## osmium (P63/mmc, no. 194)
RPBE results
cohesive energy: 7.59 eV/atom
measured: cohesive energy 189 kcal/mol